With r²SCAN+rVV10, we obtain for the (11-20) surface of GaAlAs2 [P3m1] an ionization potential of 5.43 eV.

With r2SCAN, we obtain for Sm2RhAg [Fm-3m] a ρ of 9.29 g cm⁻³, an E_compound − E_competing phases of 39 meV/atom and a N(EF) of 0.63 per eV per atom.